Simulation summary

compound	space group	functional	atomic volume [Å^3/atom]
tetragonal In3 Na1 P2 Te2	P-4m2, tetragonal	r²SCAN+rVV10	30.9
ScGe2	Cmcm	DFT-LDA	17.2